| Compound | Space group | Theory | Shear modulus [GPa] | Young's modulus [GPa] | experiment |
|---|---|---|---|---|---|
| Cu3TlS2 | P-3m1 | r²SCAN | 11 | 29 | - |
| Sc2SrSe4 | P2/m | r²SCAN+rVV10 | 32 | 79 | - |
| Ti3Al2MgO10 | Cm | r²SCAN | 88 | 229 | - |
| AlFe4CuS8 | P-4 | r²SCAN | 23 | 59 | - |
| MgAs4 | P4_12_12 | r²SCAN+rVV10 | 31 | 78 | - |
| pyrite-type ZnF2 | - | r²SCAN | 49 | 130 | ZnF2 (P42/mnm): shear modulus = 39.4 GPa |
| Ti3HfLu4O14 | Cm | r²SCAN+U | 92 | 232 | - |
| Bi5MgLa3 | P6_3/mcm | r²SCAN | 13.4 | 37 | - |
| CuLu3O6 | P-1 | r²SCAN+U | 76 | 197 | - |
| CaVO(AsO4) | P21 | r²SCAN | 54 | 133 | - |
| CdRbAsTe3 | Pmn2_1 | r²SCAN | 7 | 17 | - |
| Ni5Zr3YSb5 | P1 | r²SCAN | 67 | 166 | - |
| AuAlO2 | R-3m | r²SCAN | 77 | 205 | - |
| Ga12CdCs4Sb6P4 | Cm | r²SCAN | 40 | 94 | - |
| Mo8Cr3N12 | P-31m | r²SCAN | 218 | 532 | - |
| Cd2Mn | Immm | r²SCAN | 26 | 69 | - |